Calculated properties

## Li4TaVO6 (C2)
r2SCAN with spin–orbit coupling results
orbital contribution to the V magnetic moment with spins oriented along [1 −0.13 0.75]: -0.029 μB
orbital contribution to the V magnetic moment with spins oriented along [0.38 1 0.21]: -0.030 μB

## Y2TaMnSi2 (P-4m2)
r2SCAN with spin–orbit coupling results
mL(Y) with spins along the c direction: -0.004 μB
mL(Mn) with spins along the c direction: 0.037 μB
orbital magnetic moment of yttrium with spins along the a axis: 0.002 μB
orbital magnetic moment of tantalum with spins along the a axis: -0.005 μB
orbital magnetic moment of manganese with spins along the a axis: 0.003 μB

## Zr2FeSi (Amm2)
r2SCAN with spin–orbit coupling results
mL(Fe) with spins along the c direction: 0.045 μB
Fe orbital moment for magnetization along the b axis: 0.047 μB

## 2H-tungsten diselenide, interstitial B
r2SCAN+rVV10 with HSE06 band edges results
remark: further charges may be stable
ZPL energy for hole capture by the -1 charge state: 0.81 eV
lattice relaxation energy for hole capture by the -1 charge state: 0.24 eV
average phonon energy for hole capture in charge state -1: 55 meV
emission peak energy for radiative hole capture in charge state -1: 0.57 eV
PL FWHM (300 K, hole capture, initial charge -1): 0.30 eV